DFT results

| Formula | Theory | Remark | log10 of the backward rate constant in site⁻¹ s⁻¹ at 300 °C and unit coverages |
|---|---|---|---|
| breakdown of CHCCCHCHC already adsorbed on Ni/Si-terminated NiSi(111) into CHCHCCCH* and adsorbed C | harmonic transition-state theory on rev-vdW-DF2 | this method missed its lab check on barriers; the surface itself rearranges | 2.3 |